Formula & Case & Functional & Remark & Core-level C 1s binding energy (from the vacuum level of the adsorbate-free surface, calibrated to one measured line) [eV] \\
\hline
α-cristobalite SiO$_{2}$(101) surface with 4.9 single silanol groups per nm² & C atom (in C5H12CuNO; bonded to 2 H, N and C) of the adsorbed product of the step O-H* + Cu(dmap)2 → O-Cu(dmap)* + Hdmap (dmap = 1-dimethylamino-2-propoxo), coverage 0.61 per nm² & r2SCAN ΔSCF on r2SCAN+rVV10 geometries & its lab check passed, but had no case like this; the product may have lower forms & 291.96 \\